DFT results

the reaction AlH(CH3)2* → Al(CH3)2* + H* on Al-terminated RuAl(100) precovered with 14.9 Al per nm², 1.07 nm² cell by rev-vdW-DF2 (remark: the barrier may be too high, as the path starts above the reactants' lowest state; the layer is metastable) => Al-H distance in the transition state (breaking bond) 2.48 Å, magnitude of the transition state's imaginary frequency (rigid slab) 125 cm-1, net Bader charge on the adsorbate in the transition state -0.43 e, zero-point correction to the forward barrier -0.05 eV
the reaction AlH3F* + ZrF3* → ZrHF3* + AlH2F* on Al-terminated D023-ZrAl3(110) by rev-vdW-DF2 => Al-H distance in the transition state (breaking bond) 2.02 Å, H-Zr distance in the transition state (forming bond) 2.72 Å, magnitude of the transition state's imaginary frequency (rigid slab) 253 cm-1, net Bader charge on the adsorbate in the transition state -1.99 e, zero-point correction to the forward barrier -0.07 eV